DFT results

- AlB₂Sb₃ in P6̄m2, no. 187: r²SCAN+D4 electronic DOS in a window of about ±0.4 eV centered on the Fermi energy 0.310 states/eV per atom
- WTiCrN₃ in P3m1, no. 156: PBE (remark: doubtful) volume per atom 9 A^3/atom